Simulation summary

rev-vdW-DF2 predicts that Y substitution at Mo paired with a neighbouring H adatom, free-standing 2D 2H-MoS$_{2}$ (remark: the same atoms are lower as another defect; a lower bound, as the guest's own compounds aren't counted; not checked against measurements) has a formation energy when neutral (Mo-rich, with Y from hcp Y and H from H2 gas) of 1.21 eV and a formation energy when neutral (S-rich, with Y from hcp Y and H from H2 gas) of -1.46 eV.

rev-vdW-DF2 predicts that an adatom of Ni on the S face of free-standing Janus 2H-MoSSe monolayer (remark: not checked against measurements) has a formation energy when neutral (from fcc Ni) of 1.38 eV.